In the lab, SnAu (hexagonal, P63/mmc) shows a formation enthalpy of -30.5 kJ/mol (298 K). Within r²SCAN, SnAu in Pnma is found to have a formation energy of -0.1 eV per atom. Within HSE06, CuAg2Co in R3m (remark: doubtful: it includes the strain energy of another functional's geometry) is found to have a formation energy of 0.1 eV per atom. Li3SbO4 in P2/c was studied in LAK (remark: doubtful: it includes the strain energy of another functional's geometry), where its formation energy equals -2.1 eV per atom. ordered Cs0.75Rb0.25PbBr3 in Im-3m was studied in HSE06, where its formation energy equals -1.4 eV per atom. RhBa2 in P4_2/mnm was studied in HSE06 (remark: doubtful: it includes the strain energy of another functional's geometry), where its formation energy equals -0.2 eV per atom. Within vdW-DF-cx, Mg6Ba6As5PH6 in P31m (remark: doubtful: it includes the strain energy of another functional's geometry) is found to have a formation energy of -0.9 eV per atom. Nb2AlLaO8 in P2 was studied in SevenNet-l3i5+D3(BJ) (machine-learned potential), where its formation energy equals -2.8 eV per atom. Within r²SCAN, NbBC in P-6m2 is found to have a formation energy of -0.2 eV per atom. Within PBEsol, ScTe4 in P4/mcc is found to have a formation energy of -0.6 eV per atom. ordered Mg0.25Cd0.75S0.25Se0.75 in Cm was studied in r²SCAN, where its formation energy equals -1.0 eV per atom. Within SevenNet-l3i5 (machine-learned potential), CrW3 in Fm-3m is found to have a formation energy of 0.1 eV per atom. Within PET-OMAD-S (machine-learned potential), AuPd4Sc in Cmmm is found to have a formation energy of -0.6 eV per atom.